Calculated properties

amorphous form of InGaZnO₄, O atom (bonded to 3 Ga at 1.85 to 1.90 Å), pristine structure from quench run 2 | HSE06 on r²SCAN geometries (remark: such values missed their lab check; a learned potential made the glass) | ¹⁷O QCC (C_Q): 4.23 MHz